Formula; System; Functional; Spin density integrated over the atom's Voronoi cell [electrons]
4H-carborundum; (As(Si)–Mg(Si)) defect complex, 4H polytype, charge 0, spin 1/2, on the quasi-cubic site of Si and the quasi-cubic site of Si, about C1 symmetry, nucleus: Si with 4 C at 1.87 to 1.89 Å, 1.87 Å from the atom with the most spin; PBEsol on HSE06 geometries; 0.010